DFT results

1. wurtzite Al0.67Sc0.33N(0001) capacitor with short-circuited Pt(111) electrodes, 8 cation planes thick, ordered alloy with zigzag chains of the rarer cation, fcc Pt strained to fit the film, abrupt single-domain model, polarized from bottom to top, with one added H atom in the layer of cation plane 7 from the bottom, one per 55 Å², neutral cell, planes counted from the interface that the polarization points away from: r2SCAN+rVV10 (remark: not checked against measurements) change in band position relative to the Fermi level in cation plane 1 on introducing the defect -0.09 eV, change in band position relative to the Fermi level in cation plane 2 on introducing the defect -0.17 eV, change in band position relative to the Fermi level in cation plane 3 on introducing the defect -0.29 eV, change in band position relative to the Fermi level in cation plane 4 on introducing the defect -0.42 eV, change in band position relative to the Fermi level in cation plane 5 on introducing the defect -0.50 eV, change in band position relative to the Fermi level in cation plane 6 on introducing the defect -0.54 eV